r2SCAN+rVV10 predicts that Ba6PN2I3 (space group C2/m, no. 12) has a volume of 33.9 Å³ per atom. r2SCAN+rVV10 gives CsPaAt6 (space group R-3m) a number of electrons in occupied 5p states per Cs atom of 6.0, a band center ε_5p − E_VBM of occupied Cs states of -8.58 eV, a number of electrons in occupied 6d states per Pa atom of 2.8, a band center ε_6d − E_VBM of occupied Pa states of -3.31 eV, a number of electrons in occupied 5f states per Pa atom of 1.7 and a band center ε_5f − E_VBM of occupied Pa states of -1.29 eV. r²SCAN gives Dy9Sb5O5 (space group P4/n, no. 85) a CIELAB lightness of 65, an a* coordinate in CIELAB color space of -2, a b* coordinate in CIELAB colour space of -4 and a C* (CIELAB color) of 4. r2SCAN + spin-orbit coupling gives Mg2MnHfO6 (space group R3) a magnetocrystalline anisotropy coefficient of -0.015 MJ/m³, a magneto-crystalline anisotropy energy E_MCA of -0.010 meV per magnetic atom and a net spin magnetization of 0.34 T. HSE06 gives K2YNb6Cl18 (space group R-3) a calculated band gap of 0.90 eV. r²SCAN gives Mg4Al5 (space group P63/mmc) a density of states at the Fermi energy of 0.41 per eV per atom. r2SCAN+rVV10 predicts that FrCuPuTe3 (space group Cmcm, no. 63) has a magnitude of the Pu spin magnetic moment with spin-orbit coupling of 4.35 μ_B. r²SCAN predicts that Fe5Si3 (space group Cmmm, no. 65) has an elastic stiffness C11 of 399 GPa, an elastic stiffness C12 of 158 GPa, an elastic stiffness C13 of 182 GPa, an elastic stiffness C22 of 460 GPa, an elastic stiffness C23 of 123 GPa and an elastic stiffness C33 of 479 GPa. r²SCAN predicts that TaMnRhPt (space group Pmmm) has a Ta local moment of -0.47 μ_B, a Mn local moment of 3.38 μ_B, a Rh local moment of 0.16 μ_B and a Pt local moment of 0.07 μ_B. r²SCAN gives La4Pd3Ga (space group Pmm2, no. 25) a principal EFG component Vzz at the Ga site of -3.64 ×10²¹ V/m², an asymmetry parameter η of the Ga EFG tensor of 0.99, a magnitude of e²qQ/h at the Ga site of 15.0 MHz and a frequency of the uppermost Ga NQR line of 8.66 MHz. r²SCAN gives Mg2Ni2AgZn5 (space group P4/mbm, no. 127) a wavelength at the reflectance minimum of 520 nm and a dip reflectance of 58 %. r2SCAN+rVV10 gives Cu2CdSiTe2Se2 (space group Fmm2, no. 42) an elastic shear modulus of 24.0 GPa, an E-modulus of 63.9 GPa, a Poisson ratio of 0.33, a ρ of 5.71 g/cc, a bulk modulus of elasticity of 62.1 GPa and an elastic anisotropy (universal index) of 0.87. HSE06 predicts that K2PbHgF6 (space group P4mm, no. 99) has a calculated Eg^dir of 4.38 eV, a calculated band gap with SOC of 2.97 eV and a calculated lowest direct energy gap with spin–orbit effects of 4.30 eV. r²SCAN predicts that La2Au3Al4Ge (space group P-4m2, no. 115) has a volume of 20.7 Å³ per atom. r²SCAN gives InAl3As4 (space group P-43m, no. 215) an elastic shear modulus of 40.0 GPa, an E-modulus of 101 GPa, a Poisson ratio of 0.26, a ρ of 4.26 g/cc, a bulk modulus of elasticity of 71.0 GPa and an elastic anisotropy (universal index) of 0.51. r²SCAN predicts that Mg2RhGa8 (space group P4/mmm, no. 123) has a ρλ along the worst axis of 13.0 ×10⁻¹⁶ Ω m². r2SCAN+rVV10 predicts that Sb4As3 (space group R-3m) has a formation energy per atom of 0.01 eV per atom. r2SCAN+rVV10 gives C9H16O5S (space group P21, no. 4) a number of electrons in occupied 3p states per S atom of 4.3 and a band center ε_3p − E_VBM of occupied S states of -1.99 eV. r2SCAN+rVV10 gives KCu2InCl8 (space group P-1, no. 2) a NN Cu–Cl separation of 2.27 Å, a NN In–Cl separation of 2.49 Å and a NN K–Cl separation of 3.13 Å. r2SCAN shifted to the HSE06 gap predicts that K2PrNpO6 (space group Fm-3m, no. 225) (remark: 4f levels left out) has a refractive index n (λ → ∞) of 1.99, a high-frequency dielectric constant of 3.95, a real part of the complex refractive index at 589 nm of 2.06, an Abbe number of 19, a threshold energy for direct absorption of 1 per micrometer of 4.06 eV and a calculated E_onset − Eg of 0.86 eV. r²SCAN gives Ta4BC (space group P2/m, no. 10) a ρλ along the worst axis of 15.6 ×10⁻¹⁶ Ω m². r2SCAN+rVV10 predicts that C8H14N4S (space group P-1, no. 2) has a formation energy per atom of -0.07 eV per atom. r2SCAN+rVV10 predicts that CsKThBr6 (space group P-31c, no. 163) has an energy above the ground-state hull of 58 meV per atom, a cohesive energy (E_coh) of 3.87 eV per atom, a ρ of 3.72 g/cc and an E_form (SOC) of -1.983 eV per atom. r2SCAN+rVV10 gives Cs4KCuSb2 (space group R-3m, no. 166) an electron mass m* in the basal (ab) plane of 0.26 m_e and an effective mass of electrons along the crystallographic c axis of 0.23 m_e. r2SCAN+rVV10 shifted to the HSE06 gap gives TlCdRhCl6 (space group P312, no. 149) a threshold energy for direct absorption of 1 per micrometer of 3.25 eV, a calculated E_onset − Eg of 0.28 eV, a threshold energy for direct absorption of 10 per micrometer of 3.30 eV, an α_dir(589 nm) of 0.00 per μm and a η_max of an ideal 0.5 μm thick solar cell (direct transitions only) of 2.3 %. r²SCAN gives La3Au2Ga9 (space group Immm, no. 71) a nearest-neighbour spacing d(Ga–Ga) of 2.59 Å, a NN Au–Ga separation of 2.63 Å and a NN La–Ga separation of 3.18 Å. r²SCAN predicts that Mg2Pd3In2 (space group R-3m, no. 166) has a number of electrons in occupied 4d states per Pd atom of 9.5, a normalized first moment of the occupied Pd 4d projected density of states about EF of -3.23 eV, a number of electrons in occupied 5s states per In atom of 1.2, a normalized first moment of the occupied In 5s projected density of states about EF of -5.96 eV, a number of electrons in occupied 5p states per In atom of 2.4 and a normalized first moment of the occupied In 5p projected density of states about EF of -3.11 eV. r²SCAN predicts that the 99Ru Mössbauer spectrum of Ca2RuPtSn4 (space group Amm2) has an isomer shift at Ru nuclei with respect to a metallic Ru absorber of -0.52 mm/s, an e²qQ for Ru of -0.28 mm/s, a principal EFG component Vzz at the Ru site of -3.56 ×10²¹ V/m² and an asymmetry parameter η of the Ru EFG tensor of 0.71. r²SCAN predicts that Nb4Ru7Ge6 (space group Im-3m, no. 229) has a number of electrons in occupied 4d states per Nb atom of 4.1, a normalized first moment of the occupied Nb 4d projected density of states about EF of -3.00 eV, a number of electrons in occupied 4d states per Ru atom of 7.4, a normalized first moment of the occupied Ru 4d projected density of states about EF of -2.88 eV, a number of electrons in occupied 4s states per Ge atom of 1.3 and a normalized first moment of the occupied Ge 4s projected density of states about EF of -9.76 eV. r²SCAN gives Sr3Pd8Zn (space group R3m, no. 160) a ρλ along the worst axis of 19.5 ×10⁻¹⁶ Ω m². HSE06 gives RbMnPaSe3 (space group Cmcm, no. 63) a calculated band gap of 0.00 eV. r²SCAN predicts that TiNb3Mo (space group Cm, no. 8) has an Im ε_inter at ħω = 3 eV of 18 and an Im ε_inter at ħω = 5 eV of 16.